monoclinic Li4ZrTiO6 in C2, No. 5 / PBEsol / bulk modulus: 122 GPa
NaMg2AlSe2S2 in Fmm2 / r²SCAN / bulk modulus: 46 GPa
rhombohedral BaLa2Co in R3m, No. 160 / r²SCAN / bulk modulus: 20 GPa
rhombohedral NiCuSn6 in R-3, No. 148 / r²SCAN / bulk modulus: 67 GPa
monoclinic BaCuSn in C2/m, No. 12 / LDA / bulk modulus: 38 GPa
Zr2PtSi2 in P4/mbm / PET-OMat-S (machine-learned potential) / bulk modulus: 157 GPa
orthorhombic TiTaNbMo6 in Fmm2, No. 42 / SevenNet-0 (machine-learned potential) / bulk modulus: 207 GPa
Ti8Mo4NiRh3 in Pm-3m / PET-OMat-S (machine-learned potential) / bulk modulus: 178 GPa
tetragonal Co4AlSi3Ge4 in I-42m, No. 121 / PET-OMat-S (machine-learned potential) / bulk modulus: 130 GPa
triclinic Ca3Bi3As2PSe2S in P1, No. 1 / MACE-MPA-0 (machine-learned potential) / bulk modulus: 48 GPa
Cd3O2S in Cc / PBEsol / bulk modulus: 87 GPa
tetragonal Ta4CoSi in P4/mcc, No. 124 / SevenNet-l3i5 (machine-learned potential) / bulk modulus: 192 GPa
Ba2Ca2MnCoN4 in Cm / PET-OMat-S (machine-learned potential) / bulk modulus: 53 GPa
Sr2PdAuZn2 in Pmc21 / r²SCAN / bulk modulus: 57 GPa
CuInGa3 in P21/m / PBEsol / bulk modulus: 69 GPa
tetragonal AgCu2Al in P4mm, No. 99 / PBEsol / bulk modulus: 135 GPa
orthorhombic Sr2AgGa in Amm2, No. 38 / PBEsol / bulk modulus: 31 GPa
tetragonal ZrHg in P4/mmm, No. 123 / MACE-MPA-0 (machine-learned potential) / bulk modulus: 98 GPa
monoclinic MnNi3Ga in C2/c, No. 15 / PET-OMat-S (machine-learned potential) / bulk modulus: 143 GPa
Sr8BiSb2AsBr4 in Pm / MACE-MPA-0 (machine-learned potential) / bulk modulus: 20 GPa
triclinic Zn12SbAs7O24 in P1, No. 1 / SevenNet-0+D3(BJ) (machine-learned potential) / bulk modulus: 24 GPa
tetragonal VCr2Mn3 in P4/mmm, No. 123 / PBEsol / bulk modulus: 285 GPa
tetragonal BaMg2PtAu in I4mm, No. 107 / PBEsol / bulk modulus: 60 GPa
Zr4Se7S in R3m / PBEsol / bulk modulus: 39 GPa